## HCOOH/Ir(211) with 1.6 EtCp nm⁻² preadsorbed, cell cross-section 1.82 nm^2
rev-vdW-DF2 results
remark: this method missed its lab check on clean surfaces
chemisorption or physisorption energy (negative if bound): -1.09 eV

## SiH₃SiH₂(ads) on Si-terminated t-MoSi₂(112) (I precoverage = 5.6 nm⁻²), cell cross-section 1.24 nm^2
RPBE//rev-vdW-DF2 results
remark: the same calculation in rev-vdW-DF2 missed its lab check on clean surfaces; the surface itself rearranges; the layer rearranges into a higher form than its reference, and a lower one may exist; the search may have missed a lower arrangement of the layer
formation energy referenced to gas-phase SiH₄ and H₂: 1.17 eV
adsorption energy penalty vs. the clean surface (positive = weaker binding): 1.54 eV

## α-cristobalite SiO₂(101) with a single-silanol density of 4.9 nm⁻², loss peak (mostly the C-H stretch of CH bonded to two C and Ru) in the infrared difference spectrum (after less before, reacting groups only, field normal to the surface, 20 cm-1 line width) of the step O-Ru(C5H5)(CO)2* + H2O → O-Ru(OH)(CO)2* + CpH (earlier: RuCpEt(CO)2 binds at O-H and loses Et as C2H6), supercell cross-section 1.6 nm²
r²SCAN+rVV10 results
remark: such values missed their lab check in r2SCAN+rVV10; the product may have lower forms
band position (harmonic approximation): 3244 1/cm

## amorphous In-Ga mixed oxide with a molar In-to-Ga ratio of 2:1, O atom (bonded to 1 In and 2 Ga at 1.90 to 2.18 Å), quenched, defect-free, sample ID 8
LAK on r²SCAN geometries results
remark: such values missed their lab check; a learned potential made the glass
¹⁷O quadrupole coupling constant (C_Q): -3.72 MHz

## gas-phase dissociative electron attachment e⁻ + Hf(NMe2)3(NSi2H6) → Hf(NMe2)2(NSi2H6) + NMe2⁻
r²SCAN-D4//ωB97X-D3(BJ) results
remark: not checked against measurements
thermochemical threshold Eth(0 K): 3.47 eV

## BAs (#216), tensile axis [100], superimposed isotropic tension held at 2 GPa, remaining stresses relaxed, with the hydrostatically expanded crystal as the stress and strain reference
r²SCAN results
smallest boron–arsenic separation at maximum stress between atoms that were neighbours at zero strain: 2.33 Å
d_max(B–As) at peak stress over pairs that are neighbors at zero strain: 2.33 Å

## monoclinic Ga₂O₃, Sr_{Ga} center, octahedrally coordinated Ga site, q = -1, defect density 1e20 cm⁻³, without phonon-carrier scattering, orientation-averaged
HSE06 (partly with r²SCAN force constants) + T-matrix and Boltzmann transport results
remark: the same calculation in r2SCAN missed its lab check on dopants that give free carriers; the defect's scattering is probably a little low
lattice thermal conductivity κL at 200 K: 19.0 W/m·K
lattice thermal conductivity κL at 400 K: 9.67 W/m·K
lattice thermal conductivity κL at 600 K: 6.66 W/m·K

## gas-phase dissociative electron attachment e⁻ + Y(OH)(OEt)2 → Y(OEt)2 + OH⁻
ωB97M-V//ωB97X-D3(BJ) results
remark: not checked against measurements
thermochemical threshold Eth(0 K): 3.61 eV

## unsaturated bond on a Si atom bonded to three O atoms, close to the interface of SiO₂ on Si(110), 4.3 Å into the amorphous SiO2 from interface 2, total charge 0, reaction: Si-H + H′2 → Si-H′ + HH′
HISS results
remark: one path at one site in one model; a doubtful saddle; an unconfirmed saddle; the same calculation in HSE06 missed its lab check
forward reaction barrier: 2.63 eV
activation energy for the reverse reaction, Ea,r: 2.73 eV

## diffusion of F along the (10-11)[1-210] symmetric tilt GB in hcp Ru
RPBE results
remark: the same calculation in r2SCAN missed its lab check
E_segr vs the solute in its ground-state site in bulk Ru (<0 = bound): -0.70 eV

## the reaction SiH2Cl2* → SiH2Cl* + Cl* on Si-terminated C54-TiSi2(111) precovered with 4.4 CH3CH(CH3)O per nm², 1.36 nm² cell
r²SCAN+rVV10//rev-vdW-DF2 results
remark: the same calculation in rev-vdW-DF2 missed its lab check on clean surfaces' barriers; the layer has a lower arrangement that the search missed; the surface itself rearranges; counts from the reactant's rearranged layer; the top may be too high, as its layer is in a higher form than the reactant's; the search may have missed a lower arrangement of the layer; getting through the layer probably has a higher barrier
transition-state energy referenced to the vapour-phase reactant: 1.02 eV

## O vacancy with 2 N in place of 2 O beside it near the interface of orthorhombic HfO2(100) on amorphous SiO2, in orthorhombic HfO₂, 0.3 Å from interface 1
HISS results
remark: one site in one model; a metastable level in HSE06; the defect moves or rebonds away from this site; includes a wider rearrangement of the stack; the same calculation in HSE06 missed its lab check
Et − EV (+2/+1, o-HfO₂): 2.29 eV
Et − EV (+1/0, o-HfO₂): 2.38 eV
Et − EV (0/-1, o-HfO₂): 6.67 eV
Et − EV (-1/-2, o-HfO₂): 5.51 eV

## gas-phase abstraction Ti(CH3)2Cp2 + Cl → Ti(CH2)(CH3)Cp2 + HCl
PW6B95-D3(BJ)//ωB97X-D3(BJ) results
remark: the same calculation in ωB97M-V missed its lab check on transition metals' reaction enthalpies
H(products) − H(reactants) at 298 K: -29.2 kJ mol⁻¹

## intermediate in the aqueous cleavage of the Si-H bond of SiF3-H by water (helped by H3PO4), 3 further explicit waters, etchant at 1 mol/L, associative path; at this point: adduct
ωB97M-V/SMD//B3LYP-D4 results
Wiberg bond order between the central Si and the leaving H: 0.83
IAO partial charge of the central Si: 1.75 e
q_IAO(leaving H): -0.23 e
Wiberg bond index of the newly formed Si–O bond: 0.67

## H-covered Ge(111) with one adatom bound to each topmost Ge, etch step (*Ge)Ge(OH)3 + H2O(g) → *GeH + Ge(OH)4(g) (H2O breaking the last Ge-Ge back bond), supercell cross-section 1.25 nm²
rev-vdW-DF2//r²SCAN+rVV10 results
remark: r2SCAN+rVV10 missed its lab check on barriers
Ea (from the adsorbed state): 1.73 eV
relative TS energy (separated reactants = 0): 1.25 eV
activation energy of the reverse reaction starting from the adsorbed products: 1.02 eV

## bilayer of H-WSeTe (Se-W-Te from the bottom) on H-WSeTe (Te-W-Se from the bottom) in AbA BaB stacking, stacking listed bottom to top, anions in uppercase
rev-vdW-DF2 results
remark: not checked against measurements
energy of the valence band top measured from the vacuum level above: -4.366 eV
CBM vs. vacuum (top surface): -3.522 eV

## Si(100)-(2×1), with one I on each dimer atom, etch step (*Si)2(*SiI)SiI + HF(g) → (*Si)2(*SiI)SiF + HI(g) (HF replacing I), 1.18 nm² cell
RPBE//r²SCAN+rVV10 results
remark: r2SCAN+rVV10 missed its lab check on barriers; includes the strain of a crowded layer
Ea (from the adsorbed state): 1.40 eV
relative TS energy (separated reactants = 0): 1.34 eV
activation energy of the reverse reaction starting from the adsorbed products: 2.12 eV

## the reaction HCOOH* → HCO* + OH* on Mo(110) precovered with 2.7 CH2CHCH2 per nm², 1.12 nm² cell
RPBE//rev-vdW-DF2 results
remark: not checked against measurements
reaction energy E_rxn, non-interacting separate adsorbates: -1.41 eV

## aqueous-phase scission of the silicon–oxygen bond in SiF₃-OSi(OH)₃ (a molecular model for SiO₂) by H₃PO₄, 4 additional explicit H₂O, etchant at 1 mol L⁻¹, associative reaction path
LC-ωPBE-D3(BJ)/SMD//B3LYP-D4 results
remark: this method missed its lab check; the change with temperature is unreliable; the vibrations don't confirm a saddle
log10 k (Eyring, per bond, k in s⁻¹, 80 °C, 1 M etchant): 5.2
log10 k (Eyring, per bond, k in s⁻¹, 160 °C, 1 M etchant): 4.3

## hydroxylated monoclinic HfO2(-111), with 2.3 terminal OH and 2.3 bridging OH per nm², band of the skeletal bend at N bonded to two C, Hf and Si (mixed with the skeletal bend at Si bonded to two C, N and O; Hf-O stretch of O bonded to Hf and Si; one mode per cell) at the reacting site after the step O-H* + SiMe2(NMe2)2 → O-SiMe2(NMe2)* + HNMe2, 1.3 nm² cell
PBEsol results
remark: not checked against measurements; the product may have lower forms
integrated IR absorption intensity per cell, polarised along the surface normal: 2.0 km/mol

## interstitial H in amorphous In-Sc oxide (In:Sc = 5:1)
HSE06 results
remark: a learned potential made the glass; not checked against measurements; some of its traps are shallow in r2SCAN, and may ionise in a larger cell
inter-site SD of the energy change on going from the hydride to a hydroxyl beside two trapped electrons at net charge -1: 0.48 eV

## 4H-SiC, complex of vanadium incorporated on the Si sublattice and F incorporated on the C sublattice, 4H polytype, charge 0, spin 1, on the hexagonal site of Si and the quasi-cubic site of C, about Cs symmetry, nucleus: Si with 4 C at 1.85 to 1.91 Å, 3.09 Å from the atom with the most spin, mean of 2 alike
r²SCAN on HSE06 geometries results
remark: the isotropic part lacks core polarization
isotropic hyperfine constant a(²⁹Si): -20.0 MHz
A_dip(²⁹Si) (A∥ = A_iso + 2A_dip): -0.99 MHz

## amorphous Ga-Zn mixed oxide with a molar Ga-to-Zn ratio of 5:1, Ga atom (neighbours O at 1.81, 1.87 and 1.93 Å; nearest metal Ga at 2.97 Å; 1.5 Å from the defect) with the most spin in its sphere at an O vacancy (charge +1; the missing O was bonded to 3 Ga; nearest metals Ga at 1.5 Å, Ga at 1.7 Å, Ga at 3.0 Å, Ga at 3.2 Å and Ga at 3.6 Å)
LAK on r²SCAN geometries results
remark: a learned potential made the glass; this form is never the stable one in HSE06
s contribution to the local spin moment in the PAW sphere: 0.055 electrons
p component of the local spin magnetization in the PAW sphere: 0.075 electrons
d component of the site-projected spin magnetisation (PAW sphere): 0.015 electrons

## wurtzite BeO, B_{Be} center, spin-polarized, total moment 1 μB at charge state -2 and 0 μB at charge state -3, not the lowest-energy structure but a metastable one at charge state -2
HISS + one-dimensional multiphonon theory with HSE06 coupling results
remark: one charge is never the lowest (negative U); one vibration describes it poorly; the repulsion is overstated; such values missed their lab check badly, and real capture can be far faster
electron trapping cross-section at 300 K, direct multiphonon mechanism, trap charge -2 before capture: 6.7e-23 cm²

## nitrogen on the oxygen site near the Al₂O₃/Al₀.₂₅Ga₀.₇₅N(0001) interface, a-Al₂O₃/Al₀.₂₅Ga₀.₇₅N(0001) (Ga face) interface 1, site in the a-Al₂O₃ 1.0 Å from the interface, 2 Al + 1 Ga neighbours
TASK results
remark: one site in one model; one charge is only metastable; the glass itself may hold the carrier; not converged with the cell's size; the same calculation in HSE06 missed its lab check
thermodynamic charge-state transition energy (+1/0) from the valence band top of Al₀.₂₅Ga₀.₇₅N: -0.13 eV

## In-Ga-Zn oxide (amorphous, 1:4:1 metal atomic ratio), O atom (bonded to 2 Ga and 1 Zn; to 3 Ga without the defect; 2.97 Å from the defect) at interstitial H (charge -1; as a hydroxyl; nearest metals Ga at 2.5 Å, Ga at 2.5 Å, Ga at 2.7 Å, Ga at 2.9 Å and Zn at 2.9 Å)
HSE06 on r²SCAN geometries results
remark: such values missed their lab check; a learned potential made the glass; metals trap two of the electrons, and in HSE06 such forms are almost never as stable as charge +1; includes a lasting rearrangement of the glass
¹⁷O quadrupole coupling constant (C_Q): 6.94 MHz

## near-interfacial V_O defect containing 2 added H atoms, a-Al₂O₃ on a-SiO₂, 0.5 Å deep in a-SiO₂, measured from interface 1
HISS results
remark: one site in one model; a metastable level in HSE06; includes a wider rearrangement of the stack; the same calculation in HSE06 missed its lab check
trap energy ET − EV for the -1/-2 transition, with respect to the a-Al₂O₃ valence band: 5.15 eV

## In-Ga-Zn oxide (amorphous, 3:2:1 metal atomic ratio), Zn atom (bonded to 4 O at 1.92 to 1.96 Å), quenched, defect-free, sample ID 7
r²SCAN with semicore states results
remark: such values missed their lab check; a learned potential made the glass
⁶⁷Zn quadrupole coupling C_Q (eQV_zz/h): 8.0 MHz

## C on O's site with added H near the interface of amorphous SiO2 on β-Ga2O3(-201), distance into β-Ga₂O₃ from interface 1: 3.2 Å
TASK results
remark: one site in one model; the passivant doesn't stay bonded at the defect; includes a wider rearrangement of the stack; an unsure charge correction; its depth differs with its charge; the same calculation in HSE06 missed its lab check
(+7/-1) charge transition level above the VBM of β-Ga₂O₃: 2.16 eV

## rhombohedral LaAlO3 (R-3c), Ca on La's site next to Si on Al's site, charge 0
r²SCAN results
remark: such values missed their lab check
O 1s BE(defective) − BE(pristine), initial state only, single atom, higher-valued of 2 kinds of site at 3.1 Å from the defect centre: 0.35 eV
oxygen 1s initial-state chemical shift in binding energy, referenced to the perfect lattice and averaged over the 2 atoms in the lower-valued of 2 distinct sets lying 3.2 Å from the centre of the defect: -0.09 eV
O 1s BE(defective) − BE(pristine), initial state only, single atom, higher-valued of 2 kinds of site at 3.2 Å from the defect centre: 0.34 eV
defect-induced change in the 1s binding energy of one oxygen atom 3.9 Å from the center of the defect (initial-state model, relative to the perfect crystal): -0.19 eV
defect-induced change in the 1s binding energy of one oxygen atom 4.1 Å from the center of the defect (initial-state model, relative to the perfect crystal): -0.12 eV
defect-induced change in the 1s binding energy of one oxygen atom 4.3 Å from the center of the defect (initial-state model, relative to the perfect crystal): -0.09 eV

## aqueous oxidation of the Si-Sb bond of SiH2(OH)-SbH2 (a cluster model of antimony-doped silicon) by H2O2 with NH3, stepwise oxidation by 1 molar preassociated etchant with 3 added explicit waters
ωB97M-V/C-PCM//B3LYP-D4 results
remark: this method missed its lab check
free energy of the pre-reaction complex with respect to the isolated reactants at 25 °C: 29.4 kJ mol⁻¹
free energy of the Si–O bond-forming transition state TS1 relative to the isolated reactants at 25 °C: 58.6 kJ mol⁻¹
ΔG of the first intermediate (adduct) vs. separated reactants at 25 °C: 25.4 kJ mol⁻¹
G_rel of intermediate 2 after bond scission and attachment of a new group to the center (25 °C, reference: separated reactants): 3.8 kJ mol⁻¹
Gibbs energy of the third transition state relative to the separated reactants (Sb-O forms, O-O breaks and H transfer, 25 °C): 26.9 kJ/mol
Gibbs energy ΔG of the post-reactive complex relative to the reactants at infinite separation (25 °C): -407.5 kJ mol⁻¹

## In₂O₃ (amorphous), O atom (bonded to 3 In; 3.03 Å from the defect) at interstitial H (charge -1; as H on metal; nearest metals In at 1.9 Å, In at 2.0 Å, In at 2.8 Å, In at 3.0 Å and In at 3.3 Å)
r²SCAN results
remark: not checked against measurements; a learned potential made the glass; usually not the lowest form at this charge; without the cell's charged background, about 0.2 eV higher per unit of positive charge; with the core hole its sign may differ
initial-state ΔBE(O 1s) vs. the O mean in the defect-free film: -0.37 eV
ΔEB(O 1s, initial state) with respect to the same site in the defect-free cell: -0.06 eV